First-principles data

With r2SCAN+rVV10, we obtain for C11H14AuCl4NOS in P-1 a hole mass mh at 5 degrees from [110] of 20 m₀.
With r2SCAN, we obtain for TiTa6Rh in Amm2 a mean atomic volume of 17.2 Å^3/atom.
Calculations on triclinic RhCu3K2F12 in P-1 with r2SCAN+U yield a magnetic moment per atom of 0.11 Bohr magnetons per atom.
Calculations on C7H7Cl2N in P21/c with r2SCAN+rVV10 yield an average volume of carbon atoms by Bader partitioning of 9.4 Å3, an average volume of hydrogen atoms by Bader partitioning of 6.1 Å3, an average volume of nitrogen atoms by Bader partitioning of 15.4 Å3 and an average volume of chlorine atoms by Bader partitioning of 28.5 Å3.
With r2SCAN+U, we obtain for tetragonal Fe5ZnO8 in I-4m2 an average volume of zinc atoms by Bader partitioning of 10.9 Å3, an average volume of iron atoms by Bader partitioning of 8.3 Å3 and an average volume of oxygen atoms by Bader partitioning of 12.5 Å3.
Calculations on Cu9Ga2Al in P4/mmm with r2SCAN yield an absorption cross section per unit volume of a small sphere in water from 400 to 700 nm of 24 μm²/μm³ and an absorption cross section per unit volume of a small sphere in water from 700 to 1350 nm of 1.4 μm²/μm³.
With r2SCAN, we obtain for the 193Ir Mössbauer spectrum of Ca2Ir2Ge in C2/c an Ir isomer shift δ (vs. Ir metal) of 1.39 mm/s.
Calculations on monoclinic RhBa6P2Br3 in C2/m with r2SCAN+rVV10 yield a hole mass mh at 9 degrees from [10−1] of 3.9 m₀, a hole effective mass along the b axis of 7.4 m₀ and a hole mass mh at 7 degrees from [101] of 16 m₀.
Calculations on monoclinic Cr4Bi3YO12 in Pm with r2SCAN+U yield a Cr–O nearest-neighbor distance of 1.98 angstrom, a Bi–O nearest-neighbor distance of 2.27 angstrom and an Y–O nearest-neighbor distance of 2.27 angstrom.
With r2SCAN+rVV10, we obtain for monoclinic TcCs2Br4Cl2 in C2/m an energy above the hull (EAH) of 33 meV/atom, a cohesive energy of 3.34 eV per atom and a mass per unit volume of 4.37 g/cc.
Calculations on orthorhombic H2O in C2221 with r2SCAN+rVV10 yield a zz component of the O electric-field-gradient tensor in its principal axis system of 8.10 ×10²¹ V/m², an asymmetry parameter η of the O EFG tensor of 0.84, an O NQCC (absolute value) of 5.01 MHz and a highest-frequency O NQR line of 1.36 MHz.
With r2SCAN+U+rVV10, we obtain for RbPbMn2I8 in P-3 a highest-frequency Mn NQR line of 0.990 MHz.
Calculations on Cs2SrHgCl6 in Fm-3m with r2SCAN with spin–orbit coupling yield a valence-band spin splitting of 0.00 meV, a k-linear spin-splitting coefficient of the valence band of 0.00 eV Å, a spin splitting ΔCB of 0.00 meV and a spin-splitting coefficient αCB of 0.00 eV Å.
Calculations on tetragonal Rh4NiCa2Sb3 in P-4m2 with r2SCAN yield a modulus of the Ni atomic spin moment with SO coupling of 0.75 μB and a total spin magnetization with SOC of 1.04 μB per formula unit.
Calculations on Hg4CdF12 in I4/mmm with r2SCAN yield a calculated band gap including spin-orbit coupling of 0.00 eV.
Calculations on Cs2CoPd2S4 in Fmmm with HSE06 yield a calculated Eg of 2.07 eV.